Calculated properties

According to HISS, Cl on O's site in amorphous InGaZnO4 (cooled at 270 K/ps) (at an O site originally bonded to Ga at 1.82 Å, Ga at 1.84 Å, In at 2.31 Å) (remark: a learned potential made the glass; not checked against measurements; one site in one model; one of its charges may have a lower form; may include the glass's own relaxation; includes a lasting rearrangement of the glass) has a trap depth Ec − Et (1+/1-) of 0.12 eV.
At the r²SCAN+rVV10 level, the etch step (*Ge)(*Si)(*SiH)Ge(OH) + H2O(g) → (*Ge)(*Si)Ge(OH)2 + *SiH2 (H2O breaking the Ge-Si dimer bond) on Si0.5Ge0.5(100)-(2×1), with one H on each dimer atom (at the Ge that starts bonded to O at 1.81, Si at 2.40, Si at 2.48 and Ge at 2.45 Å, whose 2.48 Å bond breaks, 1.22 nm² cell) (remark: one random arrangement of the alloy) shows a change in outward dipole moment per cell from the initial surface to the transition state of 0.26 e Å, a Hirshfeld partial charge on the reacting germanium in the transition state of 0.26 e, a Hirshfeld partial charge on the reacting silicon in the transition state of -0.04 e, a Hirshfeld partial charge on the reacting oxygen in the transition state of -0.18 e, a Hirshfeld partial charge on the reacting hydrogen in the transition state of 0.10 e and a change in surface-normal dipole per cell with products adsorbed vs. the pre-reaction surface (outward positive) of 0.06 e Å.
At the r2SCAN meta-GGA level, a Li_In center in tetragonal ordered In₀.₅Al₀.₅P in P4̄m2 (remark: this charge state isn't settled) shows a nearest-neighbour distance dNN of Li (neighbour: P), charge +4 of 2.53 Å, a lithium displacement from the lattice site in the +4 charge state of 2.48 Å, a nearest-neighbour distance dNN of Li (neighbour: P), charge -1 of 2.40 Å, a lithium displacement from the lattice site in the -1 charge state of 0.12 Å, a nearest-neighbour distance dNN of Li (neighbour: P), charge -2 of 2.42 Å and a lithium displacement from the lattice site in the -2 charge state of 0.02 Å.
At the r2SCAN meta-GGA level, Ru substituting for Al at the Σ9 (221)[1-10] symmetric tilt grain boundary in CsCl-type NiAl (substituting on the most compressed Al site, one solute atom per 0.74 nm²) (remark: not checked against measurements) shows an energy change on moving the solute from a substitutional site in bulk NiAl to the segregation site of -0.41 eV.
According to HISS, an O vacancy with added NH near the a-HfO₂/a-SiO₂ interface (0.3 angstroms inside the HfO₂ (amorphous) from interface 1) (remark: one site in one model; includes a wider rearrangement of the stack; not checked against measurements) has an energy released on capture of a gas-phase NH radical (EF = E_VBM + Eg in amorphous HfO₂) of 8.26 eV.
At the binary-encounter-Bethe (BEB) theory on G0W0 levels//ωB97X-D3(BJ) level, gaseous TeO (name: tellurium monoxide) (remark: not checked against measurements) shows an electron-impact TICS at 10 eV of 0.105 Å², an electron-impact TICS at 12 eV of 0.518 Å², an electron-impact TICS at 15 eV of 1.49 Å², an electron-impact TICS at 20 eV of 2.95 Å², an electron-impact TICS at 30 eV of 4.85 Å² and an electron-impact TICS at 50 eV of 6.25 Å².
According to TASK on r²SCAN+rVV10 geometries, a shorted capacitor of polar (Pca21) Hf0.5Zr0.5O2 (111) between Ir(111) electrodes (6 cation planes thick, ordered alloy, fcc Ir strained to fit the film, abrupt single-domain model, polarization counted from cubic fluorite, with 1 O added for each outermost cation at its top interface, at the top electrode) (remark: the same calculation in r2SCAN+rVV10 missed its lab check; includes any change in the interface's bonding) has a change in electron Schottky barrier height on polarization reversal (P away from minus toward the electrode) of 0.18 eV.
According to r2SCAN meta-GGA, an O atom (bonded to 2 In and 1 Ga at 1.87 to 2.19 Å) in amorphous In-Ga-O with In:Ga = 2:1 (undefected host, quenched structure no. 5) (remark: such values missed their lab check; a learned potential made the glass) has a C_Q(¹⁷O) of 4.45 MHz and an electric-field-gradient (EFG) asymmetry η of 0.51.
According to G0W0@ωB97X-D3(BJ)//ωB97X-D3(BJ), gaseous Pd(PF3)3 (name: tris(trifluorophosphine)palladium) (remark: not checked against measurements) has a vertical ionization energy from occupied level 13 (counted from the HOMO, degenerate levels as one) of 39.9 eV.
At the HSE06-D3(BJ)//r²SCAN+rVV10 level, the reaction NH2* + H* → NH* + H2(g) (elimination from an adsorbed fragment; the group's H leaves with the other site's H) at two bonded surface atoms (Al-NH2 and N-H) on otherwise uncovered (101̄0) surface of AlN (surface cell area 1.23 nm²) (remark: not checked against measurements; a structure isn't fully relaxed; other bonds change too; the path's product lies well above the lowest; the surface rearranged as it relaxed) shows a reverse barrier height with respect to the products in their adsorbed state of 1.41 eV.
At the r2SCAN meta-GGA level, a C_O center in ferroelectric orthorhombic HfO₂ (O site in a shell of 4 Hf, mean radius 2.18 Å, charge states +2 and +1 with net moments of 0 μB and 1 μB respectively, the +1 state being metastable) (remark: it has rearranged away from the named sites; from an extrapolated curve; such barriers missed their lab check, and real ones can be far lower) shows a classical electron capture barrier at charge +2 from the configuration coordinate diagram of 0.02 eV.
At the HSE06 on r²SCAN geometries level, an O atom (bonded to 1 Ga and 3 Zn; to 1 Ga and 2 Zn without the defect; 3.74 Å from the defect) at interstitial H (charge +1; as a hydroxyl; nearest metals Ga at 2.4 Å, Zn at 2.5 Å, Zn at 2.6 Å, Zn at 2.8 Å and Ga at 2.9 Å) in amorphous Ga-Zn-O with Ga:Zn = 1:2 (remark: such values missed their lab check; a learned potential made the glass; includes a lasting rearrangement of the glass) shows a C_Q(¹⁷O) of -3.02 MHz.
At the r²SCAN+rVV10//rev-vdW-DF2 level, the reaction H2O* + Cl* → HCl* + OH* on Ir(111) precovered with 7.8 Cl per nm² (1.03 nm² cell) (remark: the same calculation in rev-vdW-DF2 missed its lab check on clean surfaces' barriers; the layer rearranges into a higher form than its reference, and a lower one may exist; the barrier may be too high, as the path starts above the reactants' lowest state; the search may have missed a lower arrangement of the layer) shows a ΔE‡ from the separately adsorbed reactants of 1.48 eV and an activation barrier for the back reaction starting from separately adsorbed products of 0.14 eV.
At the r2SCAN meta-GGA level, Sc on Ga's site next to interstitial H in wurtzite GaN in P63mc (charge -1, atom: Sc with 1 H at 1.86 Å and 4 N at 2.08 to 2.14 Å, part of the defect) shows a QTAIM atomic charge of Sc in the ground state of 1.86 e.
According to HSE06 ΔSCF on r²SCAN+rVV10 geometries, a surface Si atom (bonded to 4 O, and to Cl of the adsorbate; 1.1 Å below the adsorbate-free surface's top heavy atom) beside intact adsorbed HfCp2Cl2 on dried amorphous SiO2, with strained, exposed Si and 1.4 free OH per nm² (coverage 0.69 per nm²) (remark: its lab check passed, but had no case like this; one small patch, and a learned potential made the glass; the surface is metastable, as it has a lower form) has a Si 2p3/2 binding energy (referenced to the vacuum level of the adsorbate-free surface, calibrated to one measured line) of 109.18 eV and a binding energy offset of the silicon 2p3/2 photoemission peak from the substrate's own peak of 0.33 eV.
At the PBEsol at r²SCAN's lattice level, the Si_Ga–O_As center in zinc-blende AsGa in F4̄3m (charge +2, Cs symmetry, local vibrational mode: the 2nd highest of 4) shows a harmonic frequency calculated in the 64-atom host supercell with one k-point of 387 cm⁻¹.